First-principles data

crystal	system	functional	remark	result
a-GaZnO (Ga:Zn = 1:2)	Zn atom (bonded to 3 O; to 4 O without the defect; 2.41 Å from the defect) at an O vacancy (charge +2; the missing O was bonded to 1 Ga and 2 Zn; nearest metals Zn at 2.4 Å, Ga at 2.4 Å, Zn at 3.0 Å, Zn at 3.2 Å and Zn at 3.5 Å)	LAK on r²SCAN geometries	such values missed their lab check; a learned potential made the glass	⁶⁷Zn quadrupolar coupling constant C_Q 58.3 MHz
amorphous In-Ga-Zn oxide (In:Ga:Zn = 1:3:6)	Zn atom (bonded to 4 O at 1.92 to 1.99 Å), defect-free, quenched sample 7	r²SCAN with semicore states	such values missed their lab check; a learned potential made the glass	⁶⁷Zn quadrupolar coupling constant C_Q 16.8 MHz
a-GaZnO (Ga:Zn = 2:1)	Zn atom (bonded to 4 O at 1.90 to 2.15 Å), quenched, defect-free, sample ID 3	r²SCAN with semicore states	such values missed their lab check; a learned potential made the glass; the sign means little, as η is near 1	⁶⁷Zn quadrupolar coupling constant C_Q 22.3 MHz
a-GaZnO (Ga:Zn = 1:5)	Zn atom (bonded to 4 O; 3.39 Å from the defect) at interstitial H (charge -1; as H on metal; nearest metals Zn at 1.6 Å, Zn at 1.7 Å, Ga at 3.3 Å, Zn at 3.4 Å and Zn at 3.5 Å)	r2SCAN	such values missed their lab check; a learned potential made the glass; usually not the lowest form at this charge; includes a lasting rearrangement of the glass	⁶⁷Zn quadrupolar coupling constant C_Q 17.9 MHz; quadrupole asymmetry parameter η 0.38
a-InZnO (In:Zn = 1:2)	Zn atom (bonded to 4 O; 3.10 Å from the defect) at an O vacancy (charge +2; the missing O was bonded to 2 In and 2 Zn; nearest metals Zn at 2.2 Å, In at 2.5 Å, In at 2.6 Å, Zn at 2.7 Å and Zn at 3.1 Å)	HSE06 on r²SCAN geometries	such values missed their lab check; a learned potential made the glass; the sign means little, as η is near 1	⁶⁷Zn quadrupolar coupling constant C_Q 17.2 MHz
a-GaZnO (Ga:Zn = 1:1)	Zn atom (bonded to 4 O at 1.92 to 2.12 Å), quenched, defect-free, sample ID 7	LAK on r²SCAN geometries	such values missed their lab check; a learned potential made the glass	⁶⁷Zn quadrupolar coupling constant C_Q -20.7 MHz
In-Ga-Zn oxide (amorphous, 1:1:2 metal atomic ratio)	Zn atom (neighbours O at 1.86, 1.89 and 1.96 Å; nearest metal Ga at 2.94 Å; 2.38 Å from the defect) at an O vacancy (charge +2; the missing O was bonded to 1 In and 2 Zn; nearest metals Zn at 2.0 Å, Zn at 2.4 Å, In at 2.7 Å, Ga at 3.1 Å and Ga at 3.5 Å)	r2SCAN	such values missed their lab check; a learned potential made the glass	⁶⁷Zn quadrupolar coupling constant C_Q 51.5 MHz; quadrupole asymmetry parameter η 0.49
a-InZnO (In:Zn = 1:3)	Zn atom (neighbours O at 1.86, 1.87 and 1.94 Å; nearest metal Zn at 3.03 Å; 2.13 Å from the defect) at an O vacancy (charge +2; the missing O was bonded to 1 In and 3 Zn; nearest metals Zn at 2.1 Å, Zn at 2.1 Å, In at 2.5 Å, Zn at 2.8 Å and In at 3.3 Å)	r2SCAN	such values missed their lab check; a learned potential made the glass	⁶⁷Zn quadrupolar coupling constant C_Q 52.8 MHz; quadrupole asymmetry parameter η 0.43
In-Ga-Zn oxide (amorphous, 2:1:2 metal atomic ratio)	Zn atom (bonded to 4 O; 2.55 Å from the defect) at interstitial H (charge +1; as a hydroxyl; nearest metals Zn at 2.5 Å, Ga at 2.5 Å, Zn at 2.5 Å, In at 2.7 Å and In at 2.7 Å)	HSE06 on r²SCAN geometries	such values missed their lab check; a learned potential made the glass; includes a lasting rearrangement of the glass	⁶⁷Zn quadrupolar coupling constant C_Q -25.2 MHz
a-InZnO (In:Zn = 1:5)	Zn atom (bonded to 4 O; 3.52 Å from the defect) at an O vacancy with one H 2.7 Å away (charge -1; as H on metal; the missing O was bonded to 4 Zn; the metals nearest to the vacant site are Zn at 1.6 Å, Zn at 1.7 Å, Zn at 1.7 Å, Zn at 2.8 Å and Zn at 3.1 Å)	LAK on r²SCAN geometries	such values missed their lab check; a learned potential made the glass; metals trap two of the electrons, and in HSE06 such forms are almost never as stable as charge +1	⁶⁷Zn quadrupolar coupling constant C_Q 17.3 MHz
amorphous Ga-Zn oxide (Ga:Zn = 5:1)	Zn atom (bonded to 4 O; 3.79 Å from the defect) at an O vacancy (charge +2; the missing O was bonded to 3 Ga; nearest metals Ga at 1.7 Å, Ga at 2.4 Å, Ga at 2.7 Å, Ga at 2.9 Å and Ga at 3.2 Å)	LAK on r²SCAN geometries	such values missed their lab check; a learned potential made the glass	⁶⁷Zn quadrupolar coupling constant C_Q 18.1 MHz
In-Ga-Zn oxide (amorphous, 2:1:3 metal atomic ratio)	Zn atom (bonded to 3 O; 3.81 Å from the defect) at interstitial H (charge +1; as a hydroxyl; nearest metals Zn at 2.4 Å, Zn at 2.4 Å, In at 2.5 Å, In at 2.6 Å and In at 2.7 Å)	r2SCAN	such values missed their lab check; a learned potential made the glass	⁶⁷Zn quadrupolar coupling constant C_Q 45.4 MHz; quadrupole asymmetry parameter η 0.88
In-Ga-Zn oxide (amorphous, 5:1:6 metal atomic ratio)	Zn atom (bonded to 4 O; 3.40 Å from the defect) at interstitial H (charge +1; as a hydroxyl; nearest metals In at 2.4 Å, Zn at 2.5 Å, In at 2.6 Å, In at 2.7 Å and In at 3.0 Å)	HSE06 on r²SCAN geometries	such values missed their lab check; a learned potential made the glass	⁶⁷Zn quadrupolar coupling constant C_Q 28.6 MHz
In-Ga-Zn oxide (amorphous, 1:1:4 metal atomic ratio)	Zn atom (bonded to 4 O; 3.69 Å from the defect) at interstitial H (charge -1; as a hydroxyl; nearest metals Zn at 2.3 Å, Zn at 2.5 Å, Zn at 2.5 Å, Zn at 2.6 Å and Zn at 2.9 Å)	LAK on r²SCAN geometries	such values missed their lab check; a learned potential made the glass; metals trap two of the electrons, and in HSE06 such forms are almost never as stable as charge +1; includes a lasting rearrangement of the glass	⁶⁷Zn quadrupolar coupling constant C_Q 8.1 MHz
low-density a-InGaZnO4 (ρ = 5.53 g/cm³)	Zn atom (bonded to 4 O; 3.42 Å from the defect) at an O vacancy with one H 2.6 Å away (charge -1; as H on metal; the missing O was bonded to 2 In and 1 Zn; the metals nearest to the vacant site are In at 1.5 Å, In at 1.9 Å, Zn at 3.3 Å, Zn at 3.4 Å and Zn at 3.5 Å)	HSE06 on r²SCAN geometries	such values missed their lab check; a learned potential made the glass; the structure isn't a minimum in HSE06; metals trap two of the electrons, and in HSE06 such forms are almost never as stable as charge +1	⁶⁷Zn quadrupolar coupling constant C_Q -14.7 MHz
In-Ga-Zn oxide (amorphous, 3:2:1 metal atomic ratio)	Zn atom (bonded to 5 O at 1.90 to 2.33 Å), quenched, defect-free, sample ID 6	r²SCAN with semicore states	such values missed their lab check; a learned potential made the glass	⁶⁷Zn quadrupolar coupling constant C_Q 23.0 MHz